{"formula": "titanium(III) nitride", "sg": "No. 225", "case": "iron diffusion by exchange with a vacancy, on N's site, paired with a vacancy of N, rich limits set by the pure elements or spontaneous vacancies, ignoring other compounds", "xc": "DFT (r2SCAN)", "remark": "this method missed its lab check; diffusion in real samples may be far faster", "diffusion activation energy at the equilibrium vacancy concentration under Ti-rich conditions [eV]": 2.46, "diffusion activation energy at the equilibrium vacancy concentration under N-rich conditions [eV]": 4.68}
{"formula": "4H-carborundum", "sg": "No. 186", "case": "V_C-Ge_Si pair, 4H polytype, charge -1, spin 1/2, on the hexagonal site of C and the hexagonal site of Si, about C1 symmetry, nucleus: C with 4 Si at 1.87 to 1.91 Å, 4.74 Å from the atom with the most spin", "xc": "PBEsol on HSE06 geometries", "¹³C isotropic hyperfine parameter a_iso [MHz]": 21.8, "b(¹³C) (where A∥ = a + 2b) [MHz]": 4.11, "atomic spin population (Voronoi partitioning) [electrons]": 0.040}
{"formula": "gaseous CrOCl4", "case": "name: tetrachlorooxochromium", "xc": "binary-encounter-Bethe (BEB) theory on Hartree-Fock orbitals with an ωB97M-V threshold", "remark": "not checked against measurements; its ionization threshold is unsure; Hartree-Fock's electronic state may differ from DFT's; spin-contaminated", "σ_max (total electron-impact ionization) [Å²]": 15.2, "electron impact energy at maximum σ_ion [eV]": 82}
{"formula": "GaN:Ge (P6₃mc) with [Ge] = 6.1×10²⁰ cm⁻³ (1.39% of N sites)", "case": "periodic array of neutral dopants, at the undoped r2SCAN lattice, no spin-orbit coupling", "xc": "LAK on r2SCAN geometries", "remark": "not checked against measurements", "computed mean energy of the lowest minority-spin impurity band in the gap (above the valence band edge) [eV]": 0.88, "computed bottom of the lowest minority-spin impurity band in the gap (above the valence band edge) [eV]": 0.84, "computed top of the lowest minority-spin impurity band in the gap (above the valence band edge) [eV]": 0.90, "filling fraction of the lowest-lying minority-spin impurity band within the gap [%]": 100, "share on Ge of the lowest minority-spin impurity band in the gap [%]": 29, "lowest minority-spin in-gap IB weight on Ge's neighbors [%]": 24}
{"formula": "gallium mononitride", "case": "Li_Ga, charge 0, Cs but nearly C3v symmetry, local vibrational mode: the 2nd highest of 5, mainly a stretch of N-Li, in a phonon gap", "xc": "RPBE at r2SCAN's lattice", "remark": "its lab check passed, but had no case like this", "harmonic frequency [cm-1]": 473}
{"formula": "Sr adatom on suspended graphene with a double vacancy in which 4 of the edge carbons are substituted by O", "xc": "HSE06+rVV10 on r2SCAN+rVV10 geometries", "remark": "the same calculation in r2SCAN+rVV10 missed its lab check", "E_sheet + E_free atom − E_sheet+atom at the most stable site [eV]": 2.22, "ΔE at the most stable site, relative to an adatom on the defect-free sheet [eV]": -1.20}
{"formula": "Si", "sg": "Fd-3m", "case": "interstitial Cr at the 30° Shockley partial, Burgers vector 1/6⟨112⟩, line along ⟨110⟩, glide plane (111), core structure: glide set, with its core atoms paired along the line, one defect per 15.4 Å of line", "xc": "HSE06 on r2SCAN geometries", "remark": "the same calculation in r2SCAN missed its lab check", "binding energy to the dislocation (positive = attractive) at a Fermi level 0.16 eV above the VBM [eV]": 0.57, "binding energy to the dislocation (positive = attractive) at a Fermi level 1.11 eV above the VBM [eV]": 0.57}
{"formula": "CH3CH2CH2C adsorbed on Al/Sc-terminated Al3Sc(111)", "xc": "r2SCAN+rVV10//rev-vdW-DF2", "remark": "the same calculation in rev-vdW-DF2 missed its lab check", "energy of formation from CH4(g) and H2(g) [eV]": 3.48}
{"formula": "the aqueous cleavage of the Si-N bond of Si(NHSiH3)2F-NHSiH3 (a cluster model of silicon nitride) by water (helped by H2SO4)", "case": "3 further explicit waters, etchant at 1 mol/L, its parts already together, associative path", "xc": "PBE0-D3(BJ)/SMD//B3LYP-D4", "remark": "this method missed its lab check; ωB97M-V's Si-N barriers are far below those from measured etch rates", "free energy of activation ΔG_act (25 °C, max. rise from reactants or any prior minimum, even off-path) [kJ/mol]": 62.4, "lg(k/s⁻¹) per bond from Eyring theory at 25 °C and c(preassociated etchant) = 1 mol/L": 1.9}
{"formula": "amorphous In-Ga-Zn-O (In:Ga:Zn = 2:1:1)", "case": "O atom (bonded to 2 In and 2 Zn; 3.52 Å from the defect) at an O vacancy (charge +2; the missing O was bonded to 1 In, 1 Ga and 2 Zn; nearest metals Zn at 1.9 Å, In at 2.4 Å, Zn at 2.8 Å, Ga at 2.8 Å and Ga at 3.6 Å)", "xc": "LAK on r2SCAN geometries", "remark": "such values missed their lab check; a learned potential made the glass; includes a lasting rearrangement of the glass", "¹⁷O quadrupolar coupling constant C_Q [MHz]": 1.65}
{"formula": "ruthenium monoaluminide", "sg": "No. 221", "case": "[1-10]-oriented step edge on the (110) face, unreconstructed, one layer high", "xc": "r2SCAN+rVV10 on rescaled PBEsol geometries", "remark": "this method missed its lab check; not converged with the slab's thickness or the k-mesh", "isolated-step energy per unit length (extrapolated from terrace widths of 6.0 to 14.9 Å) [meV/Å]": 48.8}
{"formula": "gas-phase dissociative electron attachment e⁻ + SnCl3(acac) → SnCl3 + acac⁻", "case": "acac: acetylacetonato", "xc": "B2GP-PLYP-D3(BJ)//ωB97X-D3(BJ)", "remark": "not checked against measurements", "thermodynamic threshold (T = 0 K) [eV]": 0.41}